Relaxed structures from a DFT study of the reaction Si2H6* + Cl* → SiH3SiH2* + HCl* on Si-terminated NbSi2(10-12) precovered with 9.1 Cl per nm²

They can include metastable forms and reference structures, such as a clean host or a free molecule. Learned potentials proposed many of the starting structures, and made any amorphous part.

A slab (Cl14Nb27Si60), relaxed in rev-vdW-DF2 with the first 45 atoms held:
101
Lattice="14.3393 0 0 -4.658 10.7008 0 0 0 27.5" pbc="T T F"
Si 10.837 1.617 6
Si 6.56 2.243 6.037
Si -0.275 5.184 6
Si 9.787 5.81 6.037
Si 2.952 8.751 6
Si -1.325 9.377 6.037
Si 13.782 0.504 6.487
Si 2.67 4.071 6.487
Si 5.897 7.638 6.487
Nb 8.364 0.541 6.881
Si 4.105 1.081 6.863
Nb 11.592 4.108 6.881
Si 7.332 4.648 6.863
Nb 0.479 7.674 6.881
Si 10.559 8.215 6.863
Nb 0.284 2.986 7.313
Nb 3.511 6.553 7.313
Nb 6.738 10.12 7.313
Nb 1.702 0.082 7.744
Nb 4.929 3.648 7.744
Nb 8.156 7.215 7.744
Si 9.119 3.031 7.763
Si -1.993 6.598 7.763
Si 1.234 10.165 7.763
Si 12.238 1.901 8.138
Si 1.126 5.468 8.138
Si 4.353 9.035 8.138
Si 6.803 2.023 8.588
Si 2.526 2.649 8.626
Si 10.03 5.59 8.588
Si 5.753 6.216 8.626
Si -1.082 9.157 8.588
Si 8.981 9.783 8.626
Si 9.748 0.911 9.076
Si -1.364 4.478 9.076
Si 1.863 8.045 9.076
Nb 4.331 0.947 9.47
Si 0.071 1.487 9.451
Nb 7.558 4.514 9.47
Si 3.298 5.054 9.451
Nb 10.785 8.081 9.47
Si 6.525 8.621 9.451
Nb 10.589 3.393 9.901
Nb -0.523 6.96 9.901
Nb 2.704 10.526 9.901
Nb 12.008 0.489 10.334
Si 5.084 3.428 10.32
Si 8.321 6.993 10.338
Nb 0.882 4.076 10.352
Nb 4.12 7.63 10.389
Si -2.776 10.576 10.351
Si 8.207 2.303 10.686
Si 11.423 5.871 10.673
Si 0.289 9.415 10.713
Si 6.057 5.99 11.01
Si 2.675 2.404 11.241
Si 12.851 3.114 11.228
Si 9.146 9.519 11.185
Si 5.004 10.252 11.155
Si 1.745 6.681 11.273
Si 5.689 1.391 11.743
Si 8.873 4.904 11.745
Si -2.179 8.448 11.704
Nb 3.556 4.936 11.916
Nb 0.265 1.346 11.983
Nb 6.722 8.468 12.014
Si 10.385 1.873 12.105
Si -0.767 5.463 12.137
Si 2.437 8.967 12.053
Nb 9.827 7.323 12.407
Nb 6.491 3.834 12.537
Nb 3.325 0.163 12.586
Nb 7.959 0.812 12.76
Nb 11.122 4.436 12.794
Si 12.354 0.565 12.919
Nb 0.019 8.035 12.927
Si 4.15 2.83 13.13
Si 1.369 5.088 13.142
Si 5.11 6.562 13.093
Si -3.75 9.862 13.087
Si 4.48 9.039 13.247
Si 7.55 6.328 13.446
Si 1.059 10.333 13.408
Si 8.837 3.087 13.482
Si 12.733 2.703 13.706
Si -2.204 6.623 13.693
Cl 0.512 2.532 14.307
Cl 7.084 9.795 14.335
Cl 9.902 8.63 14.726
Cl -1.331 9.368 14.726
Cl 3.424 1.752 14.822
Cl 6.16 3.612 15.003
Cl 6.792 0.395 15.098
Cl 9.869 3.984 15.126
Cl 4.312 8.496 15.314
Cl 1.104 7.536 15.408
Si 1.508 5.444 15.478
Cl 7.544 6.502 15.552
Cl -2.163 6.449 15.8
Cl 3.419 5.24 16.194
Cl 0.337 4.59 16.941
